First-principles data

Task: estimate the DFT-r2SCAN result for potassium diffusing by the vacancy mechanism in Re in P6_3/mmc, hexagonal (substitutional on the Re site, paired with V_Re).
Answer: Bader charge of K (in the lowest state) 0.53 e, magnetic moment of K (in the lowest state) 0 μB, relaxation volume (in the lowest state) 4.7 Å³ and shortest K-Re distance (in the lowest state) 2.62 Å

Task: estimate the DFT-r2SCAN result for potassium on the scandium site (K_Sc) in ScAl in Pm-3m, cubic.
Answer: Bader charge of K 0.52 e, magnetic moment of K 0 μB, relaxation volume 15.0 Å³, shortest K-Al distance 3.08 Å and shortest K-Sc distance 3.32 Å